| crystal | case | method | remark | minimum N-In distance between adsorbate N and surface In [Å] | minimum Si-O distance between adsorbate Si and surface O [Å] | largest Δr(Si–N) upon adsorption [Å] | largest Δr(C–N) upon adsorption [Å] | largest Δr(Si–H) upon adsorption [Å] |
|---|---|---|---|---|---|---|---|---|
| SiH2(NEt2)2 adsorbed on bare bixbyite In2O3(111) | non-dissociative adsorption, θ = 0.56 nm⁻² | r2SCAN+rVV10 | at best metastable, as a reacted form is lower in r2SCAN+rVV10 | 2.28 | 1.73 | 0.225 | 0.029 | 0.017 |